Nb5In2(100) surface (C2/m, No. 12), 5.0 Å film
functional: DFT-PBEsol
WF: 3.77 eV

MnFe2CoNi2 (P4mm), (110) surface, 5.2 Å film
functional: HSEsol
WF: 4.38 eV